Computed values

1. Sc4AsSbBi2 (P2/m), Sn substituting for Sb, 1 in 4: HSE06 density of states within about 0.4 eV of the Fermi energy 0.162 states/eV per atom
2. Mn5Ni (P-62m), Al substituting for Ni, 16.7% Al: HSE12s (remark: doubtful: the cells may differ in a second way, such as a distortion that only some of them made, so their differences needn't come from the stated change) density of states within about 0.4 eV of the Fermi energy 0.607 states/eV per atom